α-cristobalite SiO$_2$(101) slab bearing 4.9 single silanols (≡Si-OH) per square nanometer of surface, band of the Si-C stretch of CH2 bonded to C and Si (mixed with the symmetric Si-O stretch of O bonded to two Si; skeletal bend at Si bonded to C, two Cl and O; one mode per cell) at the reacting site after the step O-H* + Si(nPr)Cl3 → O-Si(nPr)Cl2* + HCl, 1.6 nm² cell | rev-vdW-DF2 (remark: the product may have lower forms) | mean length of the stretching bonds 1.853 Å
adsorbate-free Mo(110), band of the Mo-O stretch of O bonded to C and three Mo (the higher in wavenumber of 2 such; one mode per cell) at the reacting site before the step OMe* → H2C=O* + H* (earlier: OMe is adsorbed alone), 1.1 nm² cell | r2SCAN+rVV10 | mean length of the stretching bonds 2.132 Å | Cartesian force constant between the bond's two atoms (along the bond) 7.9 eV/Å² | share of the named motion in the band 79 %
β-Si3N4(0001) with 6.0 NH2 and 6.0 NH per nm², band of the Si-N stretch of NH2 bonded to Si (one mode per cell) at the reacting site after the step N-H* + N-HfCl3* → (N)2HfCl2* + HCl (earlier: HfCl4 binds at N-H and loses Cl as HCl), 1.5 nm² cell | rev-vdW-DF2 (remark: the product may have lower forms) | mean length of the stretching bonds 1.711 Å
hydroxylated ($\bar{1}$11) surface of monoclinic HfO$_2$ with 2.3 terminal OH/nm² and 2.3 bridging OH/nm², band of the antisymmetric Hf-O stretch of O bonded to three Hf (mixed with the antisymmetric Hf-O stretch of O bonded to two Hf; skeletal bend at Hf bonded to seven O; one mode per cell) at the reacting site after the step (O)2HfCl2* + H2O → (O)2HfCl(OH)* + HCl (earlier: HfCl4 binds at O-H and loses Cl as HCl, then the grafted group loses Cl as HCl to another O-H), 1.3 nm² cell | rev-vdW-DF2 (remark: the product may have lower forms) | mean length of the stretching bonds 1.961 Å